First-principles data

Hf3Pd4 [R-3, #148], neutral point defect Hf_Pd (14-fold site), supercell of 28 atoms; SG4; DOS within ~0.4 eV of E_F: 0.806 states/eV per atom
Ru2Ni3CuAl6 [P4mm, #99]; AM05; DOS within ~0.4 eV of E_F: 0.431 states/eV per atom
Sr4Bi2Sb [I-42d, #122]; DFT (r2SCAN); DOS within ~0.4 eV of E_F: 0.721 states/eV per atom
Au4Ag7Sb [C2/m, #12]; DFT (PBEsol); compression modulus: 127 GPa
LuScMnFe3C4 [C2]; DFT (r2SCAN); Mn–neighbour distance averaged over the 4 closest atoms: 1.908 Å; Fe–neighbour distance averaged over the 4 closest atoms: 1.914 Å
gallium tantalate [I41md, #109], point defect Hf_Ta, 1 of 8 replaced; DFT (r2SCAN); cell parameter a: 6.574 Å; unit-cell parameter c: 6.071 Å; average of the 6 shortest interatomic distances from the doping site: 2.070 Å; relative change in mean atomic volume: 0.768 %
NbSn2S4Se2 [C2/m, #12], two-dimensional crystal, number of layers: 1; HSE06+D3(BJ) (remark: doubtful); work function: 5.63 eV
Mg2In7 [P-31m], (10-10) surface, 10.3 Å film; HSEsol; theoretical bandgap: 0.00 eV
In4HgTe3(110) surface [P2/c, #13], 11.1 Å slab; r²SCAN+D3(BJ)-ATM; work function: 4.50 eV
Ta2AlC [R3m]; SevenNet-l3i5 (machine-learned potential); lowest Γ-point phonon frequency excluding acoustic modes (imaginary reported as negative): 114.0 cm^-1
Zr3NbS8 [R-3m, #166], two-dimensional crystal, 2 monolayers; r²SCAN+rVV10; theoretical bandgap: 0.00 eV
Au3Ag(100) surface [I4/mmm, #139], 8.1 Å slab; WC (remark: doubtful); DOS within ~0.2 eV of E_F: 0.338 states/eV per atom